Simulation summary

bare Ru(0001) versus methylated amorphous SiO2 (a model of SiOCH), with 2.8 Si-CH3 and 1.4 OH per nm², initial uptake of tricarbonyl(trimethylenemethane)ruthenium after the inhibitor acetic acid (100 Pa; a full layer wherever it stays), precursor at 10 Pa; transition-state theory on r²SCAN+rVV10 (no better than guessing on published processes) (remark: this method missed its lab check on sticking probabilities; first steps on ideal surfaces, not a film's selectivity; one patch of a glass that a learned potential made; the slab may have a lower form; this approach missed its lab check on selectivity; uptake on Ru(0001) is rough; uptake on SiOCH may be too high); log10(R_Ru(0001)/R_SiOCH) for uptake at 150 °C -9.0; log10(R_Ru(0001)/R_SiOCH) for uptake at 250 °C -7.4; log10(R_Ru(0001)/R_SiOCH) for uptake at 350 °C -6.3